monoclinic In$_{3}$GaP$_{3}$As (Pm, #6) by HSE06 -> calculated band-gap energy 1.19 eV